When diffusion of subsurface S toward the Al-terminated RuAl(100) surface (1.4 S nm⁻², initial state: lowest-energy site 2.15–4.3 Å deep, final state: lowest-energy site ≤ 2.15 Å deep) is calculated with r²SCAN+rVV10 + harmonic transition-state theory on rescaled rev-vdW-DF2 geometries and vibrations (remark: not checked against measurements; the saddle leads to a state with a displaced host atom), the lg(k/s⁻¹) at 200 °C is 3.2, the lg(k/s⁻¹) at 300 °C is 5.0 and the lg(k/s⁻¹) at 400 °C is 6.2. When the splitting of Ti(C<sub>2</sub>H<sub>5</sub>)Cl<sub>3</sub>* into TiCl<sub>3</sub>* and C<sub>2</sub>H<sub>5</sub>* on the Al<sub>3</sub>Ti(110) surface with aluminum as the outermost layer is calculated with optB88-vdW//rev-vdW-DF2 (remark: this method puts whole depositions too far uphill), the reaction energy with each species adsorbed separately is 0.32 eV. We ran transition-state theory on r²SCAN+rVV10 on GaCl3 adsorbed on a full inhibitor layer of (dimethylamino)trimethylsilane (bound by SiMe3(NMe2) + H* → SiC3H9* + C2H7N; 2.7 per nm²), less one molecule per cell, on amorphous Al<sub>2</sub>O<sub>3</sub> surface with an OH density of 7.2 nm⁻² (lateral cell area 1.11 nm², under 10 Pa of gas) (remark: not checked against measurements; one patch of a glass that a learned potential made; the slab has a lower form; with estimated vibrations) and found that its log₁₀ of the equilibrium fractional surface coverage of the undissociated molecule at 250 °C, reactions excluded is 0.0. When a C atom (bonded to 3 H and C; one of 3 alike) of intact adsorbed AlEt3 on amorphous SiO<sub>2</sub> bearing 4.1 silicon-bound CH<sub>3</sub> groups per square nanometer (adsorption density 0.69 nm⁻²) is calculated with r²SCAN ΔSCF on r²SCAN+rVV10 geometries (remark: its lab check passed, but had no case like this; one small patch, and a learned potential made the glass; at best metastable, as a reacted form is lower), the C 1s BE (vs. E<sub>vac</sub> of the adsorbate-free surface, one-point calibration to experiment) is 288.82 eV.